Calculated properties

K<sub>2</sub>ZnCl<sub>2</sub>F<sub>2</sub> (I4/mmm) by r²SCAN => average electron effective mass 0.51 mₑ